Calculated properties

Task: estimate the HSE06 result for interstitial Ag in alpha-Al2O3 (R-3c) (charge +2, spin 1/2, about Ci symmetry, nucleus: O with 4 Al at 1.89 to 2.13 Å and 1 Ag at 2.18 Å, 2.18 Å from the atom with the most spin, mean of 2 alike).
Answer: PAW-sphere p spin population of the atom -0.006 electrons